Compound & Symmetry & Case & Theory & Result \\
\hline
PtSnS$_{2}$Se$_{2}$ & - & isolated sheet, under an in-plane biaxial strain of +0.8% & DFT-PBE & average nearest-neighbor distance ⟨d$_{NN}$⟩ 2.499 Å; distance between the outermost atomic planes 3.099 Å; shortest Sn nearest-neighbour distance 2.604 Å; largest Sn–ligand distance in the first coordination shell 2.715 Å \\
zirconium nitride chloride & - & isolated sheet, under an in-plane biaxial strain of +2.4% & DFT-PBEsol & average nearest-neighbor distance ⟨d$_{NN}$⟩ 2.301 Å; distance between the outermost atomic planes 5.497 Å; shortest N nearest-neighbour distance 2.145 Å; largest N–ligand distance in the first coordination shell 2.173 Å \\
Ge3Ga2Te6 & R3m & +2% biaxial strain in the (0001) plane, other dimensions held & rev-vdW-DF2 & average nearest-neighbor distance ⟨d$_{NN}$⟩ 2.846 Å; shortest Te nearest-neighbour distance 2.824 Å; largest Te–ligand distance in the first coordination shell 3.016 Å \\
La$_{2}$MgO$_{4}$ & I4/mmm, No. 139 & +0.75% shear deformation between [110] and [001] & DFT-PBEsol & average nearest-neighbor distance ⟨d$_{NN}$⟩ 2.118 Å; shortest La nearest-neighbour distance 2.304 Å; largest La–ligand distance in the first coordination shell 2.793 Å \\
AlInO$_{3}$ & - & isolated sheet & DFT-PBEsol & average nearest-neighbor distance ⟨d$_{NN}$⟩ 1.965 Å; distance between the outermost atomic planes 4.795 Å; lattice constant a 3.099 Å; ⟨d$_{NN}$⟩ (In site, 4-fold coordination) 2.026 Å \\
ordered Sn$_{0.5}$Ge$_{0.5}$OS & Cmmm, No. 65 & lattice parameters set to PbGeO$_{2}$S$_{2}$ values & DFT-PBE & average nearest-neighbor distance ⟨d$_{NN}$⟩ 2.182 Å; ⟨d$_{NN}$⟩ (Sn site, 4-fold coordination) 2.271 Å \\
NiCr2O4 & Fd-3m & -2.25% uniaxial strain along [001], other dimensions held & DFT-PBEsol & average nearest-neighbor distance ⟨d$_{NN}$⟩ 1.932 Å; shortest Cr nearest-neighbour distance 1.948 Å; largest Cr–ligand distance in the first coordination shell 1.954 Å \\
GeSc$_{2}$SeTe$_{3}$ & - & isolated sheet & DFT-PBEsol & average nearest-neighbor distance ⟨d$_{NN}$⟩ 2.776 Å; distance between the outermost atomic planes 10.38 Å; lattice constant a 3.933 Å; ⟨d$_{NN}$⟩ (Sc site, 6-fold coordination) 2.809 Å \\
VS2 & - & sheet, on the lattice of SnS2 & DFT-PBEsol & average nearest-neighbor distance ⟨d$_{NN}$⟩ 2.433 Å; distance between the outermost atomic planes 2.444 Å; ⟨d$_{NN}$⟩ (V site, 6-fold coordination) 2.433 Å \\
VMoN$_{2}$ & Pmm2, No. 25 & lattice parameters set to NbVN$_{2}$ values & DFT-r2SCAN & average nearest-neighbor distance ⟨d$_{NN}$⟩ 2.137 Å; ⟨d$_{NN}$⟩ (Mo site, 6-fold coordination) 2.171 Å \\
GeInSb$_{3}$S$_{7}$ & P3m1, No. 156 & lattice parameters set to GeBiSb$_{3}$S$_{7}$ values & rVV10 & average nearest-neighbor distance ⟨d$_{NN}$⟩ 2.722 Å; ⟨d$_{NN}$⟩ (In site, 6-fold coordination) 2.744 Å \\
NiCo$_{2}$Ru$_{2}$ & R3m, No. 160 & lattice parameters set to Fe$_{2}$Co$_{2}$Ni values & DFT-PBEsol & average nearest-neighbor distance ⟨d$_{NN}$⟩ 2.416 Å; ⟨d$_{NN}$⟩ (Ru site, 12-fold coordination) 2.515 Å \\
ordered GaAs$_{0.25}$P$_{0.25}$Sb$_{0.5}$ & P-4m2, No. 115 & +2.25% shear deformation between [110] and [001] & DFT-PBE & average nearest-neighbor distance ⟨d$_{NN}$⟩ 2.523 Å; shortest P nearest-neighbour distance 2.457 Å; largest P–ligand distance in the first coordination shell 2.473 Å \\
AlMn$_{3}$Mg$_{2}$S$_{8}$ & R-3m, No. 166 & lattice parameters set to Mg$_{2}$Mn$_{3}$AlSe$_{8}$ values & DFT-PBEsol & average nearest-neighbor distance ⟨d$_{NN}$⟩ 2.526 Å; ⟨d$_{NN}$⟩ (S site, 4-fold coordination) 2.544 Å \\
AuAgO & Cmme, No. 67 & +2.4% [100] uniaxial strain, lateral dimensions fixed & DFT-PBEsol & average nearest-neighbor distance ⟨d$_{NN}$⟩ 2.045 Å; shortest Au nearest-neighbour distance 2.003 Å; largest Au–ligand distance in the first coordination shell 2.003 Å \\
AlGaNSb & P3m1, No. 156 & lattice parameters set to GaAlNAs values & DFT-PBEsol & average nearest-neighbor distance ⟨d$_{NN}$⟩ 2.075 Å; ⟨d$_{NN}$⟩ (Sb site, 4-fold coordination) 2.487 Å \\